DFT results

Calculations on monoclinic KNaBeBr4 (space group No. 11) with hybrid DFT (HSE06) yield a calculated smallest valence-to-conduction band separation at the same k-point of 5.61 eV and a calculated Eg (with SOC) of 5.53 eV. Calculations on Ru4Zn3 (space group I4/mmm) with DFT (r2SCAN) yield an imaginary part of the dielectric constant due to interband transitions at 3 eV of 34 and an imaginary part of the dielectric constant due to interband transitions at 5 eV of 7.5.